According to optB88-vdW//rev-vdW-DF2, cyclo[CH2CH2CH2CH2CH2CH2]* + * → cyclo[CH2CH2CH2CH2CH2CH]* + H* over Rh(211) (remark: the same calculation in rev-vdW-DF2 missed its lab check) has a forward activation barrier from the adsorbed reactant of 0.54 eV and a transition-state energy relative to the gas-phase reactant of -0.36 eV.
At the optB88-vdW//rev-vdW-DF2 level, MoO(OH)Br2* → MoOBr2* + OH* on Mo(110) (remark: the same calculation in rev-vdW-DF2 missed its lab check; further bonds break past the saddle) shows a forward activation barrier from the adsorbed reactant of 0.91 eV.
At the RPBE//rev-vdW-DF2 level, cyclo[CCCHCHCHCH]* + * → cyclo[CCCCHCHCH]* + H* over Ir(111) shows a forward activation barrier from the adsorbed reactant of 1.30 eV.
At the RPBE//rev-vdW-DF2 level, CH3NH2(a) → CH3NH(a) + H(a) on IrAl(110)-Al/Ir shows a forward activation barrier from the adsorbed reactant of 1.03 eV and a transition-state energy relative to the gas-phase reactant of 0.51 eV.
At the r2SCAN+rVV10//rev-vdW-DF2 level, the reaction Ru(acac)(CO)* → Ru(acac)* + CO* on Ru(10-15) (acac: acetylacetonate) (remark: the same calculation in rev-vdW-DF2 missed its lab check) shows a forward activation barrier from the adsorbed reactant of 0.17 eV.
According to r2SCAN+rVV10//rev-vdW-DF2, the reaction Mo((CH3)3CN)2(N(CH3)2)2(NH3)* → Mo((CH3)3CN)2(N(CH3)2)2* + NH3* on Mo/N-terminated β-Mo2N(001) (remark: the same calculation in rev-vdW-DF2 missed its lab check; the program warned about an electronic state) has a forward activation barrier from the adsorbed reactant of 0.55 eV.
At the r2SCAN+rVV10//rev-vdW-DF2 level, the elementary step cyclo-CH(SiI3)CHCHCHCH* → (Cp)* + SiI3* on the Si termination of MnP-type RhSi(011) (lattice parameters b < a < c) (remark: the same calculation in rev-vdW-DF2 missed its lab check; a reactant or product has no intact minimum) shows a forward activation barrier from the adsorbed reactant of 1.34 eV and a transition-state energy relative to the gas-phase reactant of -0.80 eV.
According to rev-vdW-DF2, CCCCC(ads) → CCC(ads) + C2(ads) on NbSi2(10-12) with Si termination (remark: this method missed its lab check; the surface itself rearranges) has a forward activation barrier from the adsorbed reactant of 1.00 eV.